ring adsorbate cyclo[CH₂CHCHCHCHCH] on TiSi₂ (C54)(131) (Si/Ti-terminated, a < b < c) by rev-vdW-DF2 -> minimum bond length from adsorbed-species carbon to surface titanium 2.25 Å, minimum bond length from adsorbed-species carbon to surface silicon 1.97 Å, maximum C-C bond length within the adsorbate 1.53 Å
amorphous oxide with a metal composition of In:Ga:Zn = 10:1:1, O atom (neighbours Ga at 1.83 Å (which has 4 O), In at 2.10 Å (5 O), In at 2.19 Å (6 O)), defect-free, quenched sample 7, 1 eV broadening, energy scale calibrated to ZnO's measured peak by r2SCAN with half a core hole (remark: such values missed their lab check; a learned potential made the glass) -> oxygen K-edge XAS onset (0.25 Mb cross-section threshold) 531.77 eV, intensity-weighted mean energy of the O K-edge absorption (528–548 eV) 538.28 eV, O K-edge XANES peak energy (peak 1 of 2) 534.9 eV, position of the 2nd of 2 oxygen K-edge absorption peaks 537.2 eV
amorphous In-Ga-Zn oxide (In:Ga:Zn = 1:3:6), Zn atom (with a share of the trapped electrons; neighbours O at 1.90, 1.99 and 2.07 Å; nearest metal Ga at 2.38 Å; 4.61 Å from the defect) at an O vacancy holding one H (charge -1; as H on metal; the missing O was bonded to 2 Ga and 1 Zn; nearest metals Ga at 1.7 Å, Zn at 1.9 Å, Ga at 2.5 Å, Zn at 3.2 Å and Ga at 3.3 Å) by LAK on r2SCAN geometries (remark: such values missed their lab check; a learned potential made the glass; it may ionize in a larger cell; metals trap two of the electrons, and in HSE06 such forms are almost never as stable as charge +1) -> QCC C_Q for Zn-67 -24.6 MHz, η_Q 0.39
CH₃OH* → CH₂OH* + H* on Al/Ru-terminated RuAl(110) by harmonic transition-state theory on RPBE//rev-vdW-DF2 -> log10 of the rate constant of the forward reaction in s⁻¹ at 200 °C 4.4, log10 of the rate constant of the forward reaction in s⁻¹ at 300 °C 5.8, log10 of the rate constant of the forward reaction in s⁻¹ at 400 °C 6.7, log10(k_rev/s⁻¹) at 300 °C, per site at unit coverages 6.3, log10 of the reaction probability per incident gas molecule at 300 °C -9.4
amorphous SiO₂ with 4.1 OH/nm², band of the rock of CH3 bonded to O (6 modes per cell) at the reacting site after the step O-H* + Si(nPr)(OMe)3 → O-Si(OMe)3* + C3H8, 1.5 nm² cell by r2SCAN+rVV10 (remark: such values missed their lab check in r2SCAN+rVV10; one small patch, and a learned potential made the glass; the product may have lower forms) -> harmonic freq. (intensity-weighted avg.) 1202 cm-1, ν̃_harm with H replaced by ²H 927 cm-1
molybdenum phosphide (P6̄m2), Ge hopping between interstitial positions by optB86b-vdW on r2SCAN geometries (remark: not checked against measurements) -> in-plane migration barrier, (001) plane 1.49 eV, migration energy for three-dimensional diffusion 1.50 eV, highest saddle-point energy along the Ge diffusion path relative to bulk Ge 7.20 eV, true interstitial energy above the ground-state configuration on a host lattice site 0.99 eV, E_m for the direct interstitial mechanism, solute never residing on a host site 0.50 eV
4H-SiC (P63mc), Cl on C's site next to Ti on Si's site, 4H polytype, charge +1, spin 1, on the quasi-cubic site of C and the quasi-cubic site of Si, about Cs symmetry, nucleus: Ti with 4 C at 1.96 to 2.38 Å, 1 Cl at 2.41 Å and 1 Si at 2.63 Å, part of the defect and with the most spin by DD-PBE0 on HSE06 geometries (remark: transition-metal guests' couplings missed their lab check; the ground state is unsure; the orbital term is left out, and may be large) -> dipolar hyperfine constant T for ⁴⁷Ti (A∥ = a_iso + 2T) 5.68 MHz
Zn in place of one Zr atom 4.3 Å below the Si-terminated ZrSi2(021) surface, axes c < a < b by rev-vdW-DF2 (remark: this method missed its lab check on pure metals; not fully relaxed) -> substitution energy E_sub (Zn on the Zr site, elemental solid reference states) 4.37 eV, seg. energy (ref. like site at depth 4.6 Å, negative favors this site) 0.36 eV
MgO (Fm-3m), Ga on Mg's site next to Sc on Mg's site, charge +1, spin 1/2, about C2v symmetry, nucleus: Mg with 6 O at 2.02 to 2.15 Å, 4.38 Å from the atom with the most spin, mean of 2 alike by r2SCAN on HSE06 geometries (remark: this charge is never the stable one) -> ²⁵Mg NQCC -5.68 MHz, Voronoi atomic spin population ρ 0.009 electrons
amorphous InGaZnO4 (cooled at 270 K/ps), O atom (neighbours Zn at 1.93 Å (which has 4 O), In at 2.06 Å (5 O), In at 2.13 Å (6 O)), defect-free, quenched sample 6, 1 eV broadening, energy scale calibrated to ZnO's measured peak by r2SCAN with half a core hole (remark: not checked against measurements; a learned potential made the glass) -> oxygen K-edge photoabsorption cross section at peak 1 of 3 0.95 Mb, peak absorption cross section at the oxygen K edge (2nd peak out of 3) 0.83 Mb, σ_abs at the 3rd of 3 O K-edge peaks 0.56 Mb
Ga₃AlP₄ (P4̄3m), point defect Niᵢ, an ordered alloy, in the growth that favours it most, with chemical potentials relative to the elements of -0.47 eV for Ni by r2SCAN with HSE06 band edges (remark: a lower state may be missing; an unsure finite-size correction; not checked against measurements) -> defect formation energy of the +3 charge state for E_F at the valence band edge 2.11 eV
amorphous oxide with a metal composition of In:Ga:Zn = 2:3:1, Zn atom (bonded to 4 O; 2.49 Å from the defect) at an O vacancy (charge +2; the missing O was bonded to 2 Ga and 1 Zn; nearest metals Ga at 1.7 Å, Ga at 2.3 Å, Zn at 2.5 Å, Ga at 3.4 Å and Zn at 3.7 Å) by r²SCAN (remark: such values missed their lab check; a learned potential made the glass; includes a lasting rearrangement of the glass) -> QCC C_Q for Zn-67 -21.7 MHz, η_Q 0.66
oxidation of the Si–Si bond in the silicon cluster model Si(OH)₃-SiH₂F by HO₂⁻ in aqueous solution, 3 further explicit waters, etchant at 1 mol/L, multistep oxidation by LC-ωPBE-D3(BJ)/SMD//B3LYP-D4 (remark: this method missed its lab check) -> Gibbs free energy of the reactant complex relative to the separated reactants at 25 °C -12.5 kJ/mol, free energy of TS1 (Si–O formation with H transfer) relative to the isolated reactants at 25 °C -5.6 kJ/mol, G(intermediate) − G(separated reactants) with the bond still intact at 25 °C -38.9 kJ/mol, ΔG(isolated reactants → TS2) at 25 °C (Si-O formation, Si-Si and O-O cleavage and 3 H transfers in TS2) 10.6 kJ/mol, ΔG of the product complex vs. separated reactants (25 °C) -600.0 kJ/mol
amorphous SiO₂ (OH/Si = 1/6, modeled as Si₃₆O₇₅H₆), reaction Si-OH + H2S → Si-SH + H2O of one molecule with one Si-OH bond, at one 1.61 Å bond picked as typical, with the attacked Si bonded to 4 O, and the leaving O to 1 H and 1 Si at an angle of 120° to the bond, in the product by r2SCAN+rVV10 (remark: the glass is a bond-switching model) -> distance of the molecule's sulfur atom from the attacked silicon atom 2.09 Å
RP-phase Ca₄Ti₃O₁₀, (001) film at 0% biaxial strain, space group P21/c, the ideal Ruddlesden-Popper cell's axes a ≤ b by GGA-PBEsol (remark: the same calculation in r2SCAN+rVV10 missed its lab check; the Ruddlesden-Popper cell can't hold tilts that may lower it; r2SCAN+rVV10 missed a lab check of how strain shifts anatase's soft mode) -> a-axis soft-mode frequency 55 cm-1, soft-mode frequency along the b axis 55 cm-1, c-axis soft-mode frequency 197 cm-1, fractional soft-mode contribution to ε_ion along a 0.47, soft-mode fraction of the ionic dielectric constant along b 0.47, fraction of the c-axis ionic permittivity due to the soft mode 0.11
amorphous In-Ga oxide (In:Ga = 1:1), Ga atom (bonded to 4 O at 1.85 to 1.89 Å) (the higher in coupling of 2 such), defect-free, quenched sample 5 by r2SCAN with semicore states (remark: such values missed their lab check; a learned potential made the glass) -> gallium-71 quadrupolar coupling C_Q 24.5 MHz